r2SCAN meta-GGA predicts that Mg4Mn2GeO8 [I4/mmm] has a computed smallest valence-to-conduction band separation at the same k-point of 1.83 eV.
r2SCAN meta-GGA gives PdTiF6 [R-3] a net magnetization of 0.00 μ_B/atom.
HSE06 hybrid DFT gives CsMgF3 [P6_3/mmc] a computed band gap of 8.95 eV.
r²SCAN+rVV10 predicts that K3O(N3) [Cc] has a net magnetization of 0.00 μ_B/atom.
r²SCAN+rVV10 gives Ra2DyBiO6 [Fm-3m] (remark: 4f levels left out) a computed band gap of 2.54 eV.
DD-r²SCANH with spin-orbit coupling gives chalcopyrite CuBS2 an offset of the lowest direct gap above the band gap computed with DD-r²SCANH of 0.00 eV.
r2SCAN meta-GGA gives Ba2NiF6 [I4/mmm] a net magnetization of 0.00 μ_B/atom.
r2SCAN meta-GGA predicts that CdBe4Te5 [I-4] has a net magnetization of 0.00 μ_B/atom.
r²SCAN+rVV10 gives laurionite-type Pb(OH)Br a mean atomic volume of 18.7 Å³ per atom.
r²SCAN+U gives Li3Co5O8 [P2/m] a ρ of 5.45 g/cm3 and an energy above the lowest-energy combination of other phases of 67 meV/atom.
r²SCAN+rVV10 gives KAlTe2 [P2_1/c] a ρ of 3.98 g/cm3 and a cohesive energy per atom of 3.35 eV/atom.
DFT (PBE) gives Hf3Pt3Si2 [Cmcm] a computed band gap of 0.00 eV.